tetragonal Al5V2 (space group P4/mbm), (100) slab, 13.4 Å thick film by PET-MAD-S 1.6 (machine-learned potential) => surface energy σ 2.2 J/m^2
Al2AsP (space group P-4m2), neutral As vacancy, 32-atom cell by rSCAN => net spin magnetisation per cell 1 μB, highest spin magnetic moment among all atomic sites 0.048 μB
HfS4Sn, ultrathin sheet by PBE => ionisation energy 6.6 eV
orthorhombic CoGePtSi (space group Pmc21), (010) slab, 6.0 Å thick film by PBEsol => work function 4.7 eV